Computed values

## thermal ALD of Cu on Cu(111) from Cu(hfac)(cod), then O2, then NH3, doses: 10 Pa for 2 s then 100 Pa for 10 s then 100 Pa for 10 s, with 5 s purges, cod: 1,5-cyclooctadiene, hfac: hexafluoroacetylacetonate
a mean-field microkinetic model on rev-vdW-DF2 (worse than guessing on published processes) results
remark: this model missed its lab check; the precursor already loosens a ligand as it lands; the model has no sink for the precursor's carbon, so any that stays limits growth; no sign that the precursor is stable; saturation is unsure, as dense layers rebuild the surface; the precursor may go on decomposing, so the real window may end far lower; the film may be impure
top of the ALD temperature window over a 50 to 400 °C sweep: 400 °C

## amorphous InGaZnO4 surface carrying 6.9 × 10¹⁴ OH/cm², band of the O-H stretch of hydrogen-bonded OH bonded to two Zn (one mode per cell) at the reacting site after the step O-H* + O-WF5* → (O)2WF4* + HF (earlier: WF6 binds at O-H and loses F as HF), lateral cell size 1.2 nm²
rev-vdW-DF2 results
remark: one small patch, and a learned potential made the glass; the product may have lower forms
average length of the bonds undergoing the stretching vibration: 0.983 Å

## amorphous In-Ga-O with In:Ga = 2:1, Ga atom (bonded to 6 O; 3.94 Å from the defect) at an O vacancy (charge 0; the missing O was bonded to 2 In and 2 Ga; nearest metals In at 1.7 Å, Ga at 1.7 Å, In at 2.1 Å, Ga at 2.9 Å and Ga at 3.6 Å)
r²SCAN results
remark: such values missed their lab check; a learned potential made the glass; includes a lasting rearrangement of the glass
⁷¹Ga quadrupolar coupling constant C_Q: 21.4 MHz
η_Q: 0.38

## CoH(PF3)4* → Co(PF3)4* + H* on Co-precovered Co/Si-terminated CoSi(100) (20.5 Co/nm²), simulation cell of 1.56 nm² in the surface plane
rev-vdW-DF2 results
remark: this method missed its lab check on clean surfaces' barriers; it may split as it lands
barrier height from the adsorbed reactant to the transition state: 0.26 eV

## amorphous In-Ga-Zn oxide (In:Ga:Zn = 1:3:6), O atom (bonded to 1 In and 3 Zn; 2.53 Å from the defect) at an O vacancy (charge +2; the missing O was bonded to 1 In and 3 Zn; nearest metals Zn at 2.2 Å, Zn at 2.2 Å, Zn at 2.3 Å, In at 2.4 Å and Zn at 3.0 Å)
r²SCAN results
remark: not checked against measurements; a learned potential made the glass; includes a lasting rearrangement of the glass; without the cell's charged background, about 0.2 eV higher per unit of positive charge; with the core hole its sign may differ
O 1s XPS binding energy shift (initial-state approximation) referenced to the mean of all O sites in the defect-free film: 0.41 eV
initial-state chemical shift of the O 1s XPS binding energy from the same atom's defect-free value: 0.69 eV

## HfSiO4 in I41/amd, Bi on Hf's site, charge 0, spin 1/2, about D2d symmetry, nucleus: Bi with 8 O at 2.21 to 2.35 Å, part of the defect and with the most spin
r2SCAN on HSE06 geometries results
local spin population from Voronoi analysis: 0.250 electrons

## bare, unpassivated (110) InP, C atom (in C2H5; bonded to 3 H and C) of the adsorbed product of the step ZnEt2 → ZnEt* + Et*, areal coverage of 0.68 per square nanometer
r2SCAN on r2SCAN+rVV10 geometries results
remark: the product may have lower forms
Bader charge on C in the ground state: 0.01 e
Q_Bader of C (final state, incl. core-hole charge): -1.09 e
extra electrons in the adsorbate's Bader volumes with the core hole relative to the ground state (overestimate of charge transfer): 0.24

## one oxygen atom introduced into the amorphous W39Si23N38 structure, average over simulation cells, zero-point energy not included
RPBE on rescaled r2SCAN geometries results
remark: not checked against measurements; a most stable site has a host atom moved to another place, and a lower one may have been missed; a site's energy may be too low, if the glass itself settled; a cell of the glass isn't fully settled; the settled glass's own saddles weren't calculated, which makes the barrier unsure; a lower path may have been missed; for H in metallic glasses such barriers are mostly above the measured ones; a learned potential made the glass
E_a,diff: 3.25 eV

## reaction Ru(C6H6)(chd)* → Ru(C6H6)* + chd* on Ru(10-15) precovered with 5.9 O per nm², 1.69 nm² cell, chd: 1,3-cyclohexadiene
harmonic transition-state theory on RPBE//rev-vdW-DF2 results
remark: the barrier may be far too high, as the path may not begin at the reactant's lowest pose; the layer rearranges into a higher form than its reference, and a lower one may exist; the search may have missed a lower arrangement of the layer; no saddle was found on the path; may be too fast, as any rise to the separated fragments isn't counted
log10 γ (reaction probability per gas-phase collision with the surface, no blocking by the layer, 300 °C): -5.3

## C in Fd-3m, O on C's site next to O on C's site, charge -1, spin 1/2, about Cs symmetry, nucleus: C with 4 C at 1.53 to 1.55 Å, 2.33 Å from the atom with the most spin, mean of 2 alike
r2SCAN on HSE06 geometries results
remark: in a test radical the isotropic part was over 25% off the all-electron value
¹³C Fermi contact term a: 44.6 MHz
dipolar part of the ¹³C hyperfine interaction, (A∥ − A_iso)/2: 3.99 MHz

## HfN in #225, C interstitial (C_i), lowest-energy site, C referenced to CH4 with H2 as by-product
RPBE on rescaled r2SCAN geometries results
remark: not checked against measurements
solution energy E_sol excluding zero-point energy: 5.32 eV
solution energy with zero-point vibrational energy (ZPVE) evaluated at the r2SCAN level: 4.79 eV

## the reaction SiCl3N(C(CH3)(NCH3))(CH3)* → Me-amd* + SiCl3* on Ni/Si-terminated NiSi(010) (axes b < a < c), Me-amd: N,N'-dimethylacetamidinate
harmonic transition-state theory on optB88-vdW//rev-vdW-DF2 results
remark: the same calculation in rev-vdW-DF2 missed its lab check on barriers; the saddle is mainly another motion than the bond's breaking
log₁₀(k_−1/s⁻¹), reverse step, per site with θ = 1 for each reacting adsorbate, T = 300 °C: -7.7
log10 of the reaction probability per incident gas molecule at 300 °C: -2.8

## OH-terminated α-cristobalite SiO2(101) with 4.9 single Si-OH groups per nm², band of the Si-O stretch of O bonded to Si and Zn (mixed with the Zn-O stretch of O bonded to Si and Zn; one mode per cell) at the reacting site before the step Zn-O-H* + HfCl4 → Zn-O-HfCl3* + HCl (earlier: ZnMe2 binds at O-H and loses Me as CH4, then H2O replaces the grafted group's Me with OH, releasing CH4), lateral cell size 1.6 nm²
r2SCAN+rVV10 results
remark: such values missed their lab check in r2SCAN+rVV10
wave number (harmonic): 1080 cm-1
harmonic wavenumber ν̃ of the deuterated analogue (D instead of H): 1079 cm-1

## hydrogen-passivated germanium (111) surface, reaction GeH4(g) + H* → GeH3* + H2(g) (exchange with a surface group; the molecule's Ge atom gives one of its own H atoms to the leaving group, and takes the surface's) at a surface Ge atom, 1.25 nm² slab cell
HSE06-D3(BJ)//r2SCAN+rVV10 results
remark: not checked against measurements
pre-reaction adsorption energy, negative when bound: -0.22 eV
ΔE_rxn from the separated reactants to the separated products: -0.53 eV
reaction energy ΔE, separated reactants → adsorbed products (before desorption): -0.59 eV
desorption energy of the gaseous product: 0.05 eV

## vacuum-separated ZrO2 (-111) slab containing 6 cation layers and constructed from the monoclinic structure (space group P21/c), clean film with 2 Lu on the Zr sublattice and 1 O vacancy per cell (A = 44 Å²), Lu in the second-outermost cation layer
one-shot HSE06 on r2SCAN+rVV10 orbitals and geometries results
remark: not checked against measurements; includes a move of the O vacancy to the surface
Lu incorporation energy from bixbyite Lu2O3 with monoclinic ZrO2 formed: 0.155 eV per Lu

## bare Pd(111) slab, surface Pd atom (bonded to 9 Pd, and to Mo of the adsorbate; 0.1 Å below the adsorbate-free surface's top heavy atom; one of 2 alike) beside the adsorbed product of the step MoCl5 → MoCl4* + Cl*, areal coverage of 0.95 per square nanometer
r2SCAN on r2SCAN+rVV10 geometries results
remark: may be in another magnetic state; the product may have lower forms; may include a change of magnetic state
Q_Bader of Pd (final state, incl. core-hole charge): 0.15 e

## gas-phase ion-pair formation e⁻ + Si(NMe2)3(OiPr) → Si(NMe2)2(OiPr)⁻ + NMe2⁺ (rearranged) + e⁻
r2SCAN-D4//ωB97X-D3(BJ) results
remark: not checked against measurements
0 K thermochemical threshold energy: 8.86 eV

## monoclinic ZrO2, Nb–Sr defect pair (Nb_Zr–Sr_Zr), charge 0, spin 1/2, about C1 symmetry, nucleus: Zr with 7 O at 1.98 to 2.49 Å, 2.1 Å from the atom with the most spin
HSE results
remark: this charge is never the stable one
e²qQ/h (⁹¹Zr): -53.1 MHz
quadrupolar asymmetry parameter η_Q: 0.12
local spin population from Voronoi analysis: -0.015 electrons
atomic s spin population ρ_s (PAW sphere): -0.003 electrons
d-orbital spin population in the atom's PAW sphere: -0.011 electrons

## gas-phase dissociative ionization e⁻ + LaCl2(NEt2) → LaCl2 + NEt2⁺ (rearranged) + 2 e⁻
PBE0-D3(BJ)//ωB97X-D3(BJ) results
remark: not checked against measurements
0 K thermochemical threshold energy: 8.77 eV

## Si0.5Ge0.5(100)-(2×1), with one H on each dimer atom, band of the bend of GeH bonded to Ge and two Si (2 modes per cell) at the reacting site after the step Si-H* + Hf(NEtMe)4 → Si-Hf(NEtMe)3* + HNEtMe, 1.2 nm² cell
rev-vdW-DF2 results
remark: not checked against measurements; one random arrangement of the alloy; the product may have lower forms
IR band intensity per simulation cell (electric field along the surface normal): 0.1 km/mol

## R3m InGaZnO4 with 11.1% of the Zn atoms replaced by Ta (1.4×10²¹ cm⁻³), crystalline, Ga and Zn in distinct layers, ordered neutral dopants, lattice constants fixed at pristine r2SCAN values, dopant site symmetry m, SOC neglected
r²SCAN results
remark: not checked against measurements; another form is close in energy, and other methods may prefer it
dopant scattering strength for electrons 1.51 eV from the band edge at scattering vector 0.73 Å⁻¹, as rms matrix element times cell volume: 17 eV Å³

## T-phase (P42/nmc) HfO2 (001) film with 2 layers of metal ions and vacuum on both sides, orientation given for a 3.6 × 3.6 × 5.2 Å bulk cell, each surface carrying 2 adsorbed H2O per 25 Å²
r2SCAN on r2SCAN+rVV10 geometries results
remark: the same calculation in r2SCAN+rVV10 missed its lab check; it may have no barrier to the lower form; only metastable
γ_surf (mean of both faces, relative to the crystal and free H2O at 0 K): -0.01 J m⁻²

## ordered Hf0.5Zr0.5O2 in #7, Si–vacancy defect pair (Si_Hf–V_O), O site, 2 Hf + 2 Zr neighbours at a mean 2.19 Å, net moment 1 μB at charge +1 and 0 μB at charge 0, metastable form at charge 0
HISS results
remark: one charge is never the lowest (negative U); such barriers missed their lab check, and real ones can be far lower
classical barrier to electron trapping by the defect in charge state +1, from configuration-coordinate curves: 0.15 eV
Marcus barrier for conduction-band electron capture by the +1 charge state: 0.12 eV

## Ir interstitial in hydrogenated amorphous silicon (a-Si:H, 10 at.% H), q = -1, midgap Fermi level, mean over the most stable site in each supercell
r2SCAN+rVV10 on r2SCAN geometries results
remark: not checked against measurements; a learned potential made the glass; the glass settled further in some cells
heat of solution relative to bulk Ir: -1.08 eV
E_sol vs. isolated Ir atom: -8.65 eV